Computed values

r²SCAN run on KCO₅N (space group P1) finished: minimum optical phonon frequency at q = 0 = 75 cm⁻¹, ω_max(Γ) with LO–TO splitting = 2414 cm⁻¹
HSE06 run on KBr₂Cl (space group Pnma) finished: computed Eg^dir = 3.59 eV
r2SCAN+rVV10 run on Li2HgOCl2 (space group Cmc21) finished: formation enthalpy = -1.58 eV atom⁻¹
r²SCAN run on Al₂Th₃Si₃H (space group P-62m) finished: room-temperature resistivity = 42.4 μΩ·cm
r2SCAN, from the optical spectrum run on Li2BiSb (space group Fm-3m), wavelength: 300, thickness: 10 finished: free-carrier plasma energy = 9.57 eV
the learned potential PET-MAD, at its own relaxed structure and not DFT's run on WSi (space group P2₁3) finished: equilibrium volume predicted by a machine-learned interatomic potential = 14.19 A^3/atom, MLIP formation energy (MLIP-relaxed structures) = -0.194 eV atom⁻¹, MLIP energy above competing phases (MLIP-relaxed structures) = 39 meV/atom
GGA-PBEsol run on LaN2 (space group Immm) finished: crystal density = 6.13 g/cm³, total density of states (TDOS) at EF = 0.63 per eV per atom
phonons alone in PBEsol, at 300 K run on In3Se4 (space group R-3m) finished: electron mean free path λ (300 K) = 8.1 nm
r²SCAN run on BaSi₂B₂O₈ (space group Pnma) finished: crystal density = 3.75 g/cm³, energy relative to the most stable decomposition products = -14 meV/atom, atomization energy per atom = 6.57 eV atom⁻¹
r²SCAN run on CuBaGe (space group P6₃/mmc) finished: energy width ΔE of the transparent range above the lowest plasmon resonance = 0.00 eV, bandwidth of hyperbolic dispersion = 0.18 eV, CIE 1976 a,b chroma = 34, L* colour parameter = 80, CIELAB red–green component = -7, CIELAB b* = 33
r²SCAN run on GaSbO4 (space group Cmmm) finished: clamped-ion permittivity ε∞ computed with the r2SCAN functional = 4.04
HSE06 run on pyrochlore holmium pyrogermanate (remark: 4f levels left out) finished: computed band gap Eg = 5.27 eV
r²SCAN run on Tl2Be5S6 (space group P-4m2) finished: net spin moment = 0.00 μ_B/atom
HSE06 run on Al₃Li₅Si₂P₂ (space group I-4m2) finished: net spin moment = 0.00 μ_B/atom
r²SCAN run on HgRb₂O₂ (space group R-3m) finished: crystal density = 4.47 g/cm³, energy relative to the most stable decomposition products = 56 meV/atom
r²SCAN run on Mg₄Li₄Si₃ (space group Immm) finished: crystal density = 1.79 g/cm³, atomization energy per atom = 2.71 eV atom⁻¹
r²SCAN run on CdKBS₃ (space group P1) finished: crystal density = 3.07 g/cm³, energy relative to the most stable decomposition products = 103 meV/atom, atomization energy per atom = 3.68 eV atom⁻¹
r2SCAN+rVV10 run on LaGaSe2 (space group R-3m) finished: static k value = 29.6
PBEsol, at 300 K with vibrations run on Ag₃Yb (space group Pmmn) finished: mean atomic volume at T = 300 K from the PBEsol functional with lattice vibrations = 19.74 A^3/atom
GGA-PBE run on TlGeClF₂ (space group P2₁/m) finished: Fröhlich coupling constant for electrons = 7.20, Fröhlich αh = 9.93, ε∞ (polaron model input) = 3.19, static dielectric constant used in the polaron calculation = 14.3, mode-averaged longitudinal polar-optical phonon energy = 19 meV
the learned potential PET-MAD, at its own relaxed structure and not DFT's run on La4YS (space group R-3m) finished: equilibrium volume predicted by a machine-learned interatomic potential = 34.70 A^3/atom, MLIP formation energy (MLIP-relaxed structures) = -0.655 eV atom⁻¹, MLIP energy above competing phases (MLIP-relaxed structures) = 174 meV/atom
r²SCAN run on NaCaPtAl (space group R3m) finished: formation enthalpy = -0.56 eV atom⁻¹
r²SCAN run on ZrHfSr₂O₆ (space group P2₁/m) finished: ε∞ = 4.16, minimum optical phonon frequency at q = 0 = 92 cm⁻¹, ω_max(Γ) with LO–TO splitting = 800 cm⁻¹, mean wavenumber of the polar vibrational modes = 168 cm⁻¹
r2SCAN+rVV10 run on ZrCu₂Cl₆ (space group P-3) finished: crystal density = 3.53 g/cm³, energy relative to the most stable decomposition products = 18 meV/atom, atomization energy per atom = 3.92 eV atom⁻¹